Simulation summary

Within scalar-relativistic r²SCAN, a two-atom system of uncharged Ne and Lu in free space (b = 0 trajectory on the lowest electronic state found, as a function of relative translational energy) (remark: not checked against measurements) is found to have a r_min at 1000 eV of 0.505 Å and a r_min at 3000 eV of 0.3463 Å.